According to r2SCAN+rVV10, polar o-Hf₀.₅Zr₀.₅O₂ co-doped with cation-site Al (6.25%) and anion-site Cl (3.12%) (stress-free, one quasi-random Hf15Zr15Al2O62Cl2 cell, uniform polarization reversal with oxygen crossing the cation planes, through Pbcm) (remark: this method missed its lab check; real films switch at far lower fields) has a forward intrinsic coercive field (maximum-slope estimate from the switching path) of 17.0 MV/cm and a backward intrinsic coercive field (maximum-slope estimate from the switching path) of 16.8 MV/cm.

At the PBEsol ΔSCF on HSE06 geometries level, an N atom (bonded to 3 Ga at 1.84 to 1.86 Å; 0.0 Å from the defect's centre; 0.8 Å into the GaN from the interface at the N face (000-1) of GaN) at an N dangling bond (backed by three Ga) (charge -1; 0.8 Å into the GaN from the interface at the N face (000-1) of GaN) in a stack of Si₃N₄ on polar GaN surfaces (remark: atoms' shifts narrowly missed their lab check; one small model of the interface) shows an EB(N 1s) − ⟨EB⟩(N 1s inside defect-free GaN) of -1.54 eV, a N 1s core-level shift in the initial-state approximation, relative to the average for atoms inside the GaN in the absence of the defect of -1.62 eV and a core-hole screening term in the nitrogen 1s photoemission shift from the mean line inside the GaN before the defect is introduced of 0.08 eV.